Calculated properties

We ran r2SCAN+rVV10 on the reaction Si-O + H2O → Si-OH + H-O of one molecule with one Si-O bond in amorphous Si4O5N2 (lowest found in a search over such bonds) (remark: this method missed its lab check on reaction energies; a learned potential made the glass) and found that its reaction energy (from the free gas and the empty glass, negative if favourable) is -1.21 eV.
We ran HSE06 on r2SCAN+rVV10 geometries on an 8-layer stack of MoS2 in AbA BcB CaC AbA BcB CaC AbA BcB stacking (sites lettered from the bottom, anions in capitals) (remark: not checked against measurements) and found that its share of the conduction band minimum on layer 3 from the bottom is 0.00 %, its share of the conduction band minimum on layer 4 from the bottom is 0.00 %, its share of the conduction band minimum on layer 5 from the bottom is 0.00 %, its share of the conduction band minimum on layer 6 from the bottom is 0.00 %, its share of the conduction band minimum on layer 7 from the bottom is 0.00 % and its share of the conduction band minimum on layer 8 from the bottom is 0.00 %.
When Bi₅La₃Mg [#193] (geometry optimized at the r²SCAN level) is calculated with HSE06 (remark: without dispersion, so weakly bound layers or chains may lie too far apart), the mean Fermi velocity is 4.87 ×10⁵ m/s.
We ran transition-state theory on HSE06-D3(BJ)//r2SCAN+rVV10 on the reaction AsH3(g) → AsH2* + H* (dissociative adsorption) at the two atoms of one dimer (bare Ge and bare Ge) on clean Ge(001)-2×1, strained by −1.5% in its plane (2.48 nm² cell) (remark: r2SCAN+rVV10 missed its lab check on barriers) and found that its log10 of the rate of crossing the barrier in s⁻¹ (from the gas at 1 Torr, per free site, 300 °C) is 3.4, its log10 of the rate of crossing the barrier in s⁻¹ (from the gas at 1 Torr, per free site, 400 °C) is 3.2, its log10 of the rate of crossing the barrier in s⁻¹ (from the gas at 1 Torr, per free site, 500 °C) is 3.1, its log10 of the rate constant of crossing the barrier in s⁻¹ (from the adsorbed state, 300 °C) is 5.7, its log10 of the rate constant of crossing the barrier in s⁻¹ (from the adsorbed state, 400 °C) is 6.7 and its log10 of the rate constant of crossing the barrier in s⁻¹ (from the adsorbed state, 500 °C) is 7.4.